| crystal | space group | theory | result |
|---|---|---|---|
| TiPt2Al | P4/mmm | SCAN | density of states within about 0.2 eV of the Fermi energy 0.607 states/eV per atom; average Fermi velocity 3.891 10⁵ m/s |
| Li₂LaSi₂ | No. 123 | AM05 | density of states within about 0.2 eV of the Fermi energy 0.540 states/eV per atom |